When Si2H6 adsorbed on bare GaN(10-10) (coverage 1.01 per nm², intact) is calculated with r²SCAN+rVV10 (remark: at best metastable, as a reacted form is lower in r2SCAN+rVV10), the shortest bond from adsorbate H to surface Ga is 2.02 Å, the largest change in Si-H bond length on adsorption is 0.036 Å and the largest change in Si-Si bond length on adsorption is 0.001 Å.